Simulation summary

Compound; Symmetry; System; Method; Remark; Result
trigonal Hf₃Zr₃AuSb₂; P31m, #157; point defect As_Sb, 1 in 6; DFT (r2SCAN); -; N(E) within ~0.4 eV of E_F 0.578 states/eV per atom
(10-10)-oriented hexagonal La₃CoAl₃Sn₂ surface; P-62m, #189; 12.8 Å film; MACE-MPA-0 (machine-learned potential); -; E_surf 0.73 J m⁻²
RbAlSbH; R3m; (11-20) surface, 8.7 Å film; hybrid DFT (HSE06); -; theoretical band-gap energy 1.73 eV
orthorhombic TaIrSi; Pnma, #62; point defect Pb_Ir, 1 in 8; r2SCAN+SOC; -; energy of substitution 6.56 eV
Sc3Pt2Ag3; P-62m; -; hybrid DFT (HSE06); -; "N(E) within ~0.4 eV of E_F 0.479 states/eV per atom; polycrystalline shear modulus in the Voigt-Reuss-Hill approximation 38.45 GPa; Hill-averaged Young's modulus 102.2 GPa; second-order elastic constant C11 158.0 GPa; second-order elastic constant C12 83.72 GPa; second-order elastic constant C13 74.56 GPa"
monoclinic Ba₂LuBiO₆; C2/m, #12; point defect Si_Bi, 1 in 4; r2SCAN+D3(BJ); doubtful: it includes the strain energy of another functional's geometry; energy of substitution -2.92 eV
(111)-oriented cubic Rb₂RuI₆ surface; Fm-3m, #225; 6.4 Å film; WC; -; work function φ 5.28 eV
(110)-oriented rutile vanadium(IV) oxide surface; P4₂/mnm, #136; 12.8 Å film; hybrid DFT (HSE06); doubtful: it includes the strain energy of another functional's geometry; E_surf -0.11 J m⁻²
(101)-oriented tetragonal SrRh₂As₂ surface; I4/mmm, #139; 15.2 Å film; DFT (PBEsol); -; work function φ 4.23 eV
monoclinic ordered Sr₀.₅Ca₀.₅TaNO₂; Pm, #6; -; DFT (r2SCAN); -; "ρ 7.423 g cm⁻³; average nearest-neighbor distance ⟨d_NN⟩ 2.053 Å; cell parameter a 5.709 Å; cell parameter along the b axis 3.960 Å; lattice parameter c 5.754 Å; cell angle beta (conventional cell) 90.50 deg"
La2FeCoCGe2; Cm; (010) surface, 4.0 Å film; PET-OMat-S (machine-learned potential); -; E_surf 1.33 J m⁻²
Fe7B3; P63mc; neutral B-on-Fe antisite (site 1 of 3), 40-atom cell, Fe-rich; hybrid DFT (HSE06); doubtful: it includes the strain energy of another functional's geometry; formation energy E_f 2.67 eV